First-principles data

* Rh (space group Fm3̄m), in shear on (110) along [001], other stresses relaxed: r2SCAN meta-GGA (remark: run without spin, though a magnetic state lies lower at the highest stress; past the first instability in r2SCAN) d(Rh–Rh) (most elongated Rh–Rh bond, shear strain γ = 31.5%) 3.123 Å